Calculated properties

TaNb4 in I4/m
functional: DFT-r2SCAN
Fermi-level density of states g(E_F) in the presence of SOC: 1.35 per eV per atom
cohesive energy with SOC: 6.59 eV atom⁻¹

K3ErSi3O8(OH)2 in Pnma, K vacancy, site 8d at 0.14 0.02 0.41
functional: r2SCAN with HSE06 band edges
remark: further charges may be stable; 4f levels left out
trap level E_t − E_v (0/-): 1.73 eV
trap depth E_c − E_t (0/-): 4.81 eV

ordered AlSb0.5As0.5 in P-4m2, (0 0 1) surface plane, top layer a half-occupied layer of Al, then As and, on the other side, top layer a half-occupied layer of Al, then Sb
functional: r2SCAN+rVV10
average surface formation energy: 1.11 J/m²
unoccupied surface-state depth (E_c − E_ss): 0.12 eV
tensile surface stress averaged over both faces and all in-plane directions: 0.1 N/m

monoclinic zirconia, (Ga_Zr–Ge_Zr) defect complex
functional: DFT-HSE06
metastable trap level E_t − E_v (-/2-): 4.22 eV
metastable trap depth E_c − E_t (-/2-): 0.99 eV
metastable trap level E_t − E_v (2-/3-): 3.55 eV
metastable trap depth E_c − E_t (2-/3-): 1.66 eV

RuSbS in P21/c, S vacancy
functional: r2SCAN with HSE06 band edges
remark: further charges may be stable
PL FWHM (300 K, hole capture, initial charge -2): 0.20 eV

SrNdCuS3 in Pnma, (1 0 0) surface plane, top layer S, then Nd and S
functional: DFT-r2SCAN
remark: 4f levels left out
calculated E_gap at the surface: 1.11 eV

NbRuB in Pmma, neutral B vacancy, site 2e at 0.25 0 0.55, B-rich
functional: DFT-r2SCAN
unrelaxed E_form: 1.28 eV
change in total magnetic moment: 0.0 μ_B

cesium cobaltinitrite in Fm-3, (1 1 0) surface plane, top layer O (out of N2O), then 2 O, 2 N (out of N2O) and O, from the bulk band edges
functional: r2SCAN+U
electron affinity χ: 3.76 eV